* clean W(110), reaction MoCl5 → MoCl4* + Cl* at a full inhibitor layer of trichloro(propyl)silane (bound by Si(nPr)Cl3 → SiC3H7* + 3 Cl*; 1.3 per nm²), at a gas pressure of 10 Pa, in a 1.48 nm² simulation cell: transition-state theory on optB88-vdW//r²SCAN+rVV10 (remark: not checked against measurements; from a constrained structure, not a true saddle; other bonds change too; the inhibitors move aside, over an unknown barrier; with estimated vibrations) log10 of the reverse rate constant in s⁻¹ (400 °C) 11.1
* AlMe2Cl adsorbed on bare monoclinic HfO2(001), adsorbed as the whole molecule, 0.95 per square nanometre: HSE06-D3//r²SCAN+rVV10 (remark: not checked against measurements; the surface is metastable, as it has a lower form; a bond of the surface opens) adsorption energy (against half a free [AlMe2Cl]2 molecule) -2.85 eV
* transition state of the gas-phase reaction Hf(MeCp)2(CH3)2 + HOSiH2OSiH2OH → Hf(OSiH2OSiH2OH)(MeCp)(CH3)2 + MeCpH, singlet path; second reactant: a molecular model of a pair of neighbouring silanols; surface modeled: silica; MeCpH: 1-methylcyclopentadiene: ωB97X-D3(BJ) (remark: another of the model's groups binds in the highest saddle, which may lie too low) magnitude of the imaginary frequency 1101 cm-1, Hf-O distance (additional bond between the two reactants) 2.35 Å, Hf-O Mayer bond order (additional bond between the two reactants) 0.36, C-H distance (additional bond between the two reactants) 1.93 Å, C-H Mayer bond order (additional bond between the two reactants) 0.13, total Hirshfeld charge on the first reactant's atoms -0.03 e
* gas-phase reaction e + IrBr(CO) → CO⁺ + IrBr + 2e: CCSD(T)//ωB97X-D3(BJ) (remark: not checked against measurements) thermochemical threshold energy at 0 K 16.47 eV
* outward migration of carbon at the Co/Si-terminated (100) surface of CoSi, θ_C = 1.3 nm⁻², IS: lowest subsurface minimum at depth ≤ 2.15 Å, FS: lowest on-surface minimum: r²SCAN+rVV10 + harmonic transition-state theory on rescaled rev-vdW-DF2 geometries and vibrations (remark: not checked against measurements; the slab may have a lower magnetic state; almost no barrier, so only a formal rate) log10 of the rate constant in s⁻¹ (200 °C) 13.0, log10 of the rate constant in s⁻¹ (300 °C) 13.0, log10 of the rate constant in s⁻¹ (400 °C) 13.0
* OH-terminated α-cristobalite SiO<sub>2</sub>(101), 4.9 single SiOH/nm², reaction O-Hf(C5H5)(NMe2)2* + O3 → O-Hf(NMe2)2(C5H5O3)* (oxidant's insertion; following O-H* + HfCp(NMe2)3 → O-Hf(C5H5)(NMe2)2* + HNMe2; the grafted Hf is bonded to one O of the surface), 1.63 nm² surface cell: RPBE//r²SCAN+rVV10 (remark: not checked against measurements; a lower path may exist; a spin crossing wasn't calculated; an electron probably moves on adsorption; its electronic state is in doubt; one determinant describes ozone poorly; the surface has already gained unpaired spins) activation barrier (from the adsorbed state) 0.69 eV
* breaking of the Si-O bond in a cluster model of SiO<sub>2</sub>, Si(OSiH<sub>3</sub>)<sub>2</sub>(OH)-OSiH<sub>3</sub>, on reaction with NH<sub>2</sub>O⁻ in the aqueous phase, associative attack at 1 molar etchant, with 3 more water molecules included explicitly: PBE0-D3(BJ)/SMD//B3LYP-D4 (remark: this method missed its lab check) Gibbs energy of the third intermediate relative to the separated reactants (adduct, 25 °C) -1.0 kJ/mol, Gibbs energy of the fourth transition state relative to the separated reactants (Si-O breaks, 25 °C) 35.2 kJ/mol, Gibbs energy of the product complex relative to the separated reactants (25 °C) -10.9 kJ/mol
* α-Al<sub>2</sub>O<sub>3</sub>, Ir<sub>Al</sub>, charge 0, atom: O with 3 Al at 1.84 to 2.02 Å and 1 Ir at 2.04 Å, 2.0 Å from the defect: PBEsol ΔSCF on r²SCAN geometries (remark: such values missed their lab check) core-level O 1s binding-energy shift (relative to the perfect crystal) 0.22 eV
* gas-phase reaction AsMe3 + NH3 → AsMe2(NH2) + CH4: transition-state theory on CCSD(T)//PBE0-D3(BJ) (remark: not checked against measurements; the barrier from the reactants' complex may be much higher) log10 of the rate per molecule in s⁻¹ under 100 Pa of the co-reactant (200 °C) -26.1, log10 of the rate per molecule in s⁻¹ under 100 Pa of the co-reactant (300 °C) -20.9, log10 of the rate per molecule in s⁻¹ under 100 Pa of the co-reactant (400 °C) -17.3
* aluminum interstitial in hydrogenated silicon nitride glass (SiN:H), 20 at.% hydrogen, defect charge 0, energetically preferred site of each cell, arithmetic mean over cells: r²SCAN+rVV10 on r²SCAN geometries (remark: not checked against measurements; the glass is a bond-switching model; an electronic state is unsure; charge or spin leaves the guest in some cells; the guest binds to a flaw of the glass in some cells) solution energy (against bulk Al) 0.02 eV, solution energy (against a free Al atom) -3.71 eV
* AlN(0001), with NH2 on three in four of the top Al atoms and NH3 on the rest, tetrakis(dimethylamido)molybdenum adsorbed, 1.00 nm² cell: r²SCAN+rVV10 (remark: the polar slab has an unscreened field) change in the cell's dipole moment on adsorption (positive if its positive end points outward) -0.06 e Å, zero-point correction to the adsorption energy 0.01 eV, harmonic entropy of adsorption (250 °C, 1 bar) -181 J/(mol K)
* amorphous In-Ga-Zn oxide (In:Ga:Zn = 1:1:4), Zn atom (bonded to 4 O and 1 H; to 4 O without the defect; 1.89 Å from the defect) at an O vacancy holding one H (charge +1; as H on metal; the missing O was bonded to 2 Ga and 1 Zn; nearest metals Zn at 1.9 Å, Ga at 1.9 Å, Ga at 1.9 Å, Ga at 3.2 Å and Ga at 3.4 Å): DFT-r2SCAN (remark: not checked against measurements; a learned potential made the glass; without the cell's charged background, about 0.2 eV higher per unit of positive charge; with the core hole its sign may differ) initial-state Zn 1s binding-energy shift (relative to its element's mean in the defect-free film) 0.83 eV, initial-state Zn 1s binding-energy shift (relative to the same atom without the defect) 0.76 eV
* substitutional In at a lattice site 0.8 Å below the stepped Ru(10-15) surface: BEEF-vdW on rescaled rev-vdW-DF2 geometries (remark: the same calculation in rev-vdW-DF2 missed its lab check on pure metals) substitution energy (In taken from gaseous InH3 minus 3/2 H2, Ru returned to solid Ru) -3.06 eV, segregation energy (from the like site 3.9 Å deep, negative if this site is favored) -1.96 eV
* gas-phase dissociative ionization e⁻ + GaCl2(NMe2) → GaCl(NMe2) + Cl⁺ + 2 e⁻: CCSD(T)//ωB97X-D3(BJ) (remark: not checked against measurements) thermochemical threshold energy at 0 K 17.29 eV
* B2 NiAl (Pm-3m, No. 221): DFT-PBEsol (remark: not checked against measurements) product ρλ of resistivity and mean free path (constant mean free path) 7.25 ×10⁻¹⁶ Ω m²
* GeO2 on Ge(001) (model 2), Ge atom (bonded to 4 Ge at 2.45 to 2.46 Å; 8.6 Å into the Ge from the interface) in a stack: PBEsol ΔSCF on HSE06 geometries (remark: atoms' shifts narrowly missed their lab check; one small model of the interface) core-level Ge 2p binding-energy shift (relative to the mean line inside the Ge) 0.00 eV, initial-state part of the Ge 2p shift (relative to the mean line inside the Ge) 0.00 eV, final-state (screening) part of the Ge 2p shift (relative to the mean line inside the Ge) 0.00 eV
* Al1 Ru1 (Pm-3m, No. 221), vacancy-assisted Fe migration, substitutional on the Al site, paired with V_Al: DFT-r2SCAN (remark: this method missed its lab check; the vacancy wasn't relaxed in its final electronic state) activation energy of diffusion at a fixed vacancy concentration 3.91 eV
* gaseous SO2Br2, name: dibromodioxosulfur: binary-encounter-Bethe (BEB) theory on Hartree-Fock orbitals with an ωB97M-V threshold (remark: not checked against measurements) peak total electron-impact ionization cross section 11.5 Å², electron energy at the peak of the ionization cross section 79 eV
* ligand exchange between ScBr<sub>3</sub> and SiH<sub>3</sub>N(CH<sub>3</sub>)<sub>2</sub> to give Sc(N(CH<sub>3</sub>)<sub>2</sub>)Br<sub>2</sub> and SiH<sub>3</sub>Br in the gas phase: collision-limit rate theory on PBE0-D3(BJ)//ωB97X-D3(BJ) (remark: not checked against measurements; no saddle was found, and the real rate may be far lower; the pair may be trapped as a complex) log10 of an upper bound on the rate constant in cm³ molecule⁻¹ s⁻¹ (100 °C, high-pressure limit) -15.0, log10 of an upper bound on the rate constant in cm³ molecule⁻¹ s⁻¹ (200 °C, high-pressure limit) -13.8, log10 of an upper bound on the rate constant in cm³ molecule⁻¹ s⁻¹ (300 °C, high-pressure limit) -13.1, log10 of an upper bound on the rate constant in cm³ molecule⁻¹ s⁻¹ (400 °C, high-pressure limit) -12.6
* gas-phase dissociative electron attachment e⁻ + ScCl3(OMe2) → ScCl3⁻ + Me2O: B2GP-PLYP-D3(BJ)//ωB97X-D3(BJ) (remark: not checked against measurements) thermochemical threshold energy at 0 K -0.19 eV
* SiH<sub>2</sub>Cl adsorbed on the (010) surface of NiSi with mixed Ni/Si termination (lattice parameters b < a < c): optB88-vdW//rev-vdW-DF2 (remark: the same calculation in rev-vdW-DF2 missed its lab check; some starts fell apart, so it may be short-lived) formation energy (against SiH4(g), HCl(g) and H2(g)) -1.75 eV
* B substituting for Si at the metastable form of the coincidence interface of C54 TiSi2(001) with N-terminated wurtzite AlN(000-1), substituting for Si 1.8 Å from the interface plane, one solute atom per 0.79 nm², matched at 4:9 surface cells, rotated by 0.1°, AlN strained by 2.5% and 1.9%, with a the shortest axis and c the longest: DFT-r2SCAN (remark: not checked against measurements; an idealized interface, with no sites tried inside the AlN; the clean interface may be only metastable) segregation energy from a substitutional site in bulk TiSi2 (negative if bound) -1.03 eV
* gaseous Zn(tBu)2, from the crystal with space group Pnma, 4 formula units per primitive cell: rev-vdW-DF2 dipole moment 0.00 D, mean Zn-C bond length 1.980 Å
* [In(HO<sub>2</sub>)(OH)(H<sub>2</sub>O)<sub>4</sub>]+ in aqueous media, octahedral, singlet, ligand bound by 1 O, protonated at O; ligand, in any protonation state: peroxide: ωB97M-V/SMD//B3LYP-D4 with no outer waters HOMO energy -9.856 eV, LUMO energy (may be a diffuse state) 0.139 eV, continuum solvation energy -381.6 kJ/mol, dipole moment (about the center of mass) 4.92 D